N12 run on Cs3K2AuAs2 in R-3m, (11-20) surface, 11.9 Å film finished: electron affinity = 1.60 eV
HSE06@PBE run on NbTaO5(010) in P21/m, no. 11, 9.6 Å thick film finished: electron affinity = 3.29 eV
rev-vdW-DF2 run on ordered AlP0.8Sb0.2(100) in I-4, no. 82, 13.3 Å thick film finished: electron affinity = 4.50 eV
r2SCAN meta-GGA run on NiSn2F6(10-10) in P-3, no. 147, 15.2 Å thick film finished: electron affinity = 3.78 eV
HLE16 run on GaFrSSe(100) in P-1, no. 2, 16.6 Å thick film finished: electron affinity = 3.11 eV
GGA-PBEsol run on MgRb2CsBr5(100) in Immm, no. 71, 7.9 Å thick film finished: electron affinity = 2.08 eV
MGGAC run on ULa2O6 in P-3m1, (11-20) surface, 3.9 Å film finished: electron affinity = 3.31 eV
HISS run on Al4GaN2As3(11-20) in R3m, no. 160, 5.5 Å thick film (remark: doubtful: the cells may differ in a second way, such as a distortion that only some of them made, so their differences needn't come from the stated change) finished: electron affinity = 4.31 eV
r2SCANh run on PbCdAsP(010) in Cc, no. 9, 12.9 Å thick film finished: electron affinity = 4.54 eV
HSE06 hybrid DFT run on BiCdBaF, (100)-oriented film, slab thickness of about 9 Å, indexed in the ordered cell, Bi atoms nearest the surface replaced with P finished: electron affinity = 1.71 eV
BLYP run on Sb2STe2, atomically thin sheet (remark: doubtful) finished: electron affinity = 4.35 eV
rVV10 run on ZrSn4S2Se8 in Cm, sheet, 1 layer finished: electron affinity = 5.82 eV
HSE06 hybrid DFT run on Cd2MgCl6, neutral Cl vacancy defect (next to 3 Cd) in a sheet, 27-atom host supercell (remark: doubtful) finished: electron affinity = 4.54 eV
HSE06+D3(BJ) run on InBiSb2Te6 in Pm, no. 6, atomically thin sheet, thickness of 2 layers (remark: doubtful) finished: electron affinity = 4.76 eV
GGA-PBEsol run on Bi4Sb2SeTe8, atomically thin sheet finished: electron affinity = 4.48 eV
GGA-PBEsol run on AuSr2Sb(110) in Fm-3m, no. 225, 11.0 Å thick film finished: electron affinity = 2.85 eV